Simulation summary

At the HISS level, oxygen vacancy near the a-HfO2/a-In3GaZn2O8 interface (5.5 Å deep in a-In3GaZn2O8 from interface 2, bonded to 1 Ga, 1 In and 1 Zn, for E_F at the valence band edge of a-In3GaZn2O8 and O2 molecules as the reservoir) (remark: one site in one model; a nearby site is lower; a lower state of another sort isn't counted; not converged with the cell's size; a lower structure may be missing; not checked against measurements) shows a formation energy (charge +2) of -2.61 eV.
At the optB88-vdW//rev-vdW-DF2 level, the reaction CH3F* → CH3* + F* on Si-terminated C49-TiSi2(021) (axes a < c < b) (remark: the same calculation in rev-vdW-DF2 missed its lab check) shows an activation barrier from the adsorbed reactant of 0.82 eV and an energy of the transition state relative to the gas-phase reactant of 0.58 eV.
According to r²SCAN+rVV10, polar o-Hf0.5Zr0.5O2 co-doped on the cation sublattice with Al (6.25%) and Ta (6.25%) (0 GPa, one Hf14Zr14Al2Ta2O64 quasirandom supercell, lowest of the unconstrained ferroelectric switching paths found, 32 formula units) (remark: not checked against measurements) has a switching barrier of 27.3 meV per formula unit.
At the r²SCAN+rVV10 level, the nonpolar Pbcn phase of HfO2 with 12.5% cation-site Sc and 6.25% anion-site F substitution (0 GPa, Hf28Sc4O60F4 quasirandom supercell, single configuration) (remark: not checked against measurements) shows a theoretical band gap (counting any defect levels) of 5.31 eV.